Computed values

Compound	Symmetry	Method	Result
TaWMo2	P4/mmm	DFT-r2SCAN	bare plasma frequency ω_pl 7.25 eV; Fermi velocity v_F (rms) 8.61 ×10⁵ m/s; ρ_0 × λ 8.50 ×10⁻¹⁶ Ω m²; lowest free-carrier plasma energy 7.19 eV; maximum plasma frequency 7.36 eV; ρ × λ (best axis) 8.25 ×10⁻¹⁶ Ω m²
LaPt3Si2	C2/m, monoclinic	DFT-r2SCAN	bare plasma frequency ω_pl 2.66 eV; Fermi velocity v_F (rms) 3.30 ×10⁵ m/s; ρ_0 × λ 26.1 ×10⁻¹⁶ Ω m²; lowest free-carrier plasma energy 1.92 eV; maximum plasma frequency 3.27 eV; ρ × λ (best axis) 18.9 ×10⁻¹⁶ Ω m²
Rb2MgTlSb2	Ibam, orthorhombic	r2SCAN+rVV10	bare plasma frequency ω_pl 2.16 eV; Fermi velocity v_F (rms) 6.84 ×10⁵ m/s; ρ_0 × λ 73.6 ×10⁻¹⁶ Ω m²; lowest free-carrier plasma energy 0.07 eV; maximum plasma frequency 3.03 eV; ρ × λ (best axis) 38.1 ×10⁻¹⁶ Ω m²
MgMnTiS4	Imma, orthorhombic	DFT-r2SCAN	bare plasma frequency ω_pl 1.07 eV; Fermi velocity v_F (rms) 2.07 ×10⁵ m/s; ρ_0 × λ 97.8 ×10⁻¹⁶ Ω m²; lowest free-carrier plasma energy 0.88 eV; maximum plasma frequency 1.23 eV; ρ × λ (best axis) 73.2 ×10⁻¹⁶ Ω m²
La2CoNiSn4	Amm2, orthorhombic	DFT-r2SCAN	bare plasma frequency ω_pl 2.02 eV; Fermi velocity v_F (rms) 3.38 ×10⁵ m/s; ρ_0 × λ 44.7 ×10⁻¹⁶ Ω m²; lowest free-carrier plasma energy 1.52 eV; maximum plasma frequency 2.31 eV; ρ × λ (best axis) 34.7 ×10⁻¹⁶ Ω m²
Ba2SrSi6	P6/mmm, hexagonal	DFT-r2SCAN	bare plasma frequency ω_pl 5.04 eV; Fermi velocity v_F (rms) 6.43 ×10⁵ m/s; ρ_0 × λ 13.2 ×10⁻¹⁶ Ω m²; lowest free-carrier plasma energy 2.88 eV; maximum plasma frequency 5.82 eV; ρ × λ (best axis) 10.1 ×10⁻¹⁶ Ω m²
CuAg9Au2	P-1	DFT-r2SCAN	bare plasma frequency ω_pl 7.57 eV; Fermi velocity v_F (rms) 12.0 ×10⁵ m/s; ρ_0 × λ 10.7 ×10⁻¹⁶ Ω m²; lowest free-carrier plasma energy 7.27 eV; maximum plasma frequency 8.02 eV; ρ × λ (best axis) 9.69 ×10⁻¹⁶ Ω m²
SnNb5Se8	C2/m, monoclinic	DFT-r2SCAN	bare plasma frequency ω_pl 1.76 eV; Fermi velocity v_F (rms) 2.63 ×10⁵ m/s; ρ_0 × λ 47.7 ×10⁻¹⁶ Ω m²; lowest free-carrier plasma energy 0.88 eV; maximum plasma frequency 2.53 eV; ρ × λ (best axis) 25.3 ×10⁻¹⁶ Ω m²
Y8AsTe3S3	R-3m, rhombohedral	r2SCAN+rVV10	bare plasma frequency ω_pl 2.39 eV; Fermi velocity v_F (rms) 4.23 ×10⁵ m/s; ρ_0 × λ 39.2 ×10⁻¹⁶ Ω m²; lowest free-carrier plasma energy 1.40 eV; maximum plasma frequency 2.76 eV; ρ × λ (best axis) 29.6 ×10⁻¹⁶ Ω m²
LaFe2Al9	P6/mmm, hexagonal	DFT-r2SCAN	bare plasma frequency ω_pl 2.37 eV; Fermi velocity v_F (rms) 3.48 ×10⁵ m/s; ρ_0 × λ 35.5 ×10⁻¹⁶ Ω m²; lowest free-carrier plasma energy 1.33 eV; maximum plasma frequency 2.74 eV; ρ × λ (best axis) 26.5 ×10⁻¹⁶ Ω m²
Gd3Al2	P42/mnm, tetragonal	DFT-r2SCAN	bare plasma frequency ω_pl 1.86 eV; Fermi velocity v_F (rms) 2.58 ×10⁵ m/s; ρ_0 × λ 40.0 ×10⁻¹⁶ Ω m²; lowest free-carrier plasma energy 1.62 eV; maximum plasma frequency 2.27 eV; ρ × λ (best axis) 30.5 ×10⁻¹⁶ Ω m²
MoPd5Au4	P4/mmm	DFT-r2SCAN	bare plasma frequency ω_pl 5.63 eV; Fermi velocity v_F (rms) 6.11 ×10⁵ m/s; ρ_0 × λ 10.2 ×10⁻¹⁶ Ω m²; lowest free-carrier plasma energy 4.01 eV; maximum plasma frequency 6.29 eV; ρ × λ (best axis) 8.04 ×10⁻¹⁶ Ω m²
Pd5Ge	C2/m, monoclinic	DFT-r2SCAN	bare plasma frequency ω_pl 3.57 eV; Fermi velocity v_F (rms) 3.78 ×10⁵ m/s; ρ_0 × λ 16.0 ×10⁻¹⁶ Ω m²; lowest free-carrier plasma energy 3.36 eV; maximum plasma frequency 3.85 eV; ρ × λ (best axis) 14.7 ×10⁻¹⁶ Ω m²
LaCoRhSn2	P4/nmm, tetragonal	DFT-r2SCAN	bare plasma frequency ω_pl 2.50 eV; Fermi velocity v_F (rms) 3.19 ×10⁵ m/s; ρ_0 × λ 26.3 ×10⁻¹⁶ Ω m²; lowest free-carrier plasma energy 1.50 eV; maximum plasma frequency 2.88 eV; ρ × λ (best axis) 20.0 ×10⁻¹⁶ Ω m²
Ba3Au2Sn7	Cmmm, orthorhombic	DFT-r2SCAN	bare plasma frequency ω_pl 3.20 eV; Fermi velocity v_F (rms) 5.48 ×10⁵ m/s; ρ_0 × λ 29.0 ×10⁻¹⁶ Ω m²; lowest free-carrier plasma energy 2.06 eV; maximum plasma frequency 3.67 eV; ρ × λ (best axis) 23.2 ×10⁻¹⁶ Ω m²
CePtH	Cmcm, orthorhombic	DFT-r2SCAN	bare plasma frequency ω_pl 2.65 eV; Fermi velocity v_F (rms) 2.52 ×10⁵ m/s; ρ_0 × λ 22.6 ×10⁻¹⁶ Ω m²; lowest free-carrier plasma energy 2.39 eV; maximum plasma frequency 2.91 eV; ρ × λ (best axis) 19.3 ×10⁻¹⁶ Ω m²
Y6AuSe3S2	C2/m, monoclinic	DFT-r2SCAN	bare plasma frequency ω_pl 2.38 eV; Fermi velocity v_F (rms) 3.72 ×10⁵ m/s; ρ_0 × λ 35.2 ×10⁻¹⁶ Ω m²; lowest free-carrier plasma energy 2.21 eV; maximum plasma frequency 2.50 eV; ρ × λ (best axis) 31.9 ×10⁻¹⁶ Ω m²
TiW2	Fmmm, orthorhombic	DFT-r2SCAN	bare plasma frequency ω_pl 6.01 eV; Fermi velocity v_F (rms) 5.11 ×10⁵ m/s; ρ_0 × λ 7.67 ×10⁻¹⁶ Ω m²; lowest free-carrier plasma energy 5.45 eV; maximum plasma frequency 6.54 eV; ρ × λ (best axis) 6.55 ×10⁻¹⁶ Ω m²
Ir2NbGa	I4/mmm	DFT-r2SCAN	bare plasma frequency ω_pl 3.40 eV; Fermi velocity v_F (rms) 5.32 ×10⁵ m/s; ρ_0 × λ 26.6 ×10⁻¹⁶ Ω m²; lowest free-carrier plasma energy 2.40 eV; maximum plasma frequency 4.81 eV; ρ × λ (best axis) 14.8 ×10⁻¹⁶ Ω m²
MgRhP	P-62m, hexagonal	DFT-r2SCAN	bare plasma frequency ω_pl 4.30 eV; Fermi velocity v_F (rms) 6.55 ×10⁵ m/s; ρ_0 × λ 20.0 ×10⁻¹⁶ Ω m²; lowest free-carrier plasma energy 1.61 eV; maximum plasma frequency 7.10 eV; ρ × λ (best axis) 7.67 ×10⁻¹⁶ Ω m²
LiMgPdSn-type CrFeCoAl	-	DFT-r2SCAN	bare plasma frequency ω_pl 0.55 eV; Fermi velocity v_F (rms) 1.13 ×10⁵ m/s; ρ_0 × λ 201 ×10⁻¹⁶ Ω m²; transport spin polarization 60 %
La3Ni4Si4	Immm, orthorhombic	DFT-r2SCAN	bare plasma frequency ω_pl 3.25 eV; Fermi velocity v_F (rms) 3.13 ×10⁵ m/s; ρ_0 × λ 16.0 ×10⁻¹⁶ Ω m²; lowest free-carrier plasma energy 2.70 eV; maximum plasma frequency 3.61 eV; ρ × λ (best axis) 12.7 ×10⁻¹⁶ Ω m²
CeMnH5	Cmcm, orthorhombic	DFT-r2SCAN	bare plasma frequency ω_pl 0.63 eV; Fermi velocity v_F (rms) 1.04 ×10⁵ m/s; ρ_0 × λ 138 ×10⁻¹⁶ Ω m²; lowest free-carrier plasma energy 0.37 eV; maximum plasma frequency 0.82 eV; ρ × λ (best axis) 80.9 ×10⁻¹⁶ Ω m²
Ti3Te2	I4/mmm, tetragonal	r2SCAN+rVV10	bare plasma frequency ω_pl 1.93 eV; Fermi velocity v_F (rms) 2.16 ×10⁵ m/s; ρ_0 × λ 31.6 ×10⁻¹⁶ Ω m²; lowest free-carrier plasma energy 0.93 eV; maximum plasma frequency 2.27 eV; ρ × λ (best axis) 23.4 ×10⁻¹⁶ Ω m²